{"formula": "SiO2(101) surface in the α-cristobalite phase with a silanol number of 4.9 OH/nm² (single silanols)", "case": "etch step (*O)3Si(OH) + H2O(g) → (*O)2Si(OH)2 + *OH (H2O breaking the Si-O back bond, with a neighbouring group of the surface as the proton's relay), cell area 1.63 nm²", "xc": "transition-state theory on r²SCAN+rVV10", "remark": "this method missed its lab check on barriers; a higher saddle may lie on the way; a lower path may exist", "log10 reaction rate (s⁻¹ per free site, from gas, 1 Torr, 250 °C)": -14.0, "log10 reaction rate (s⁻¹ per free site, from gas, 1 Torr, 600 °C)": -7.9, "base-10 logarithm of the first-order rate constant in s⁻¹ for reaction of the adsorbed reactant at 25 °C": -26.0, "base-10 logarithm of the first-order rate constant in s⁻¹ for reaction of the adsorbed reactant at 250 °C": -9.8, "base-10 logarithm of the first-order rate constant in s⁻¹ for reaction of the adsorbed reactant at 600 °C": -1.2}
{"formula": "Si(111), with one H on each top Si atom", "case": "etch step (*Si)3SiH + HCl(g) → (*Si)3SiCl + H2(g) (HCl replacing H), 1.15 nm² cell", "xc": "transition-state theory on HSE06-D3(BJ)//r²SCAN+rVV10", "remark": "r2SCAN+rVV10 missed its lab check on barriers", "log10 of the rate per empty site in s⁻¹ for gas-phase reactant at 1 Torr crossing the barrier at 25 °C": -17.5, "log10 of the rate per empty site in s⁻¹ for gas-phase reactant at 1 Torr crossing the barrier at 250 °C": -8.6, "log10 of the rate per empty site in s⁻¹ for gas-phase reactant at 1 Torr crossing the barrier at 600 °C": -3.8, "log10 of the first-order rate constant in s⁻¹ for reaction of the adsorbed reactant at 25 °C": -11.2, "log10 of the first-order rate constant in s⁻¹ for reaction of the adsorbed reactant at 250 °C": -1.4}